{"formula": "wurtzite BeTe", "sg": "P63mc", "case": "-2.4% biaxial strain in the (0001) plane", "xc": "PBE", "strain energy Es [meV atom⁻¹]": 12.22, "mean biaxial stress (tension positive) [GPa]": -3.714}